DFT results

[r²SCAN] La-Co-Rh-Pd compound La6CoRh2Pd in R3: Drude plasma energy ħΩ_p = 2.22 eV, square root of the mean-square Fermi velocity = 2.64 ×10⁵ m/s, λ × ρ_0 = 28.6 ×10⁻¹⁶ Ω m², minimum plasma frequency = 2.14 eV, maximum plasma energy ħω_p = 2.38 eV, resistivity–mean free path product along the best axis = 25.7 ×10⁻¹⁶ Ω m²